First-principles data

[binary-encounter-Bethe (BEB) theory on G0W0 levels//ωB97X-D3(BJ)] gaseous InHBr2, name: dibromohydridoindium (remark: not checked against measurements): total electron-impact ionization cross section at 100 eV = 12.3 Å², total electron-impact ionization cross section at 200 eV = 9.51 Å², total electron-impact ionization cross section at 500 eV = 5.56 Å², total electron-impact ionization cross section at 1000 eV = 3.38 Å²
[binary-encounter-Bethe (BEB) theory on G0W0 levels//ωB97X-D3(BJ)] gaseous ZrF(OH)3, name: fluorotrihydroxozirconium (remark: not checked against measurements): total electron-impact ionization cross section at 100 eV = 11.7 Å², total electron-impact ionization cross section at 200 eV = 10.1 Å², total electron-impact ionization cross section at 500 eV = 6.34 Å², total electron-impact ionization cross section at 1000 eV = 3.95 Å²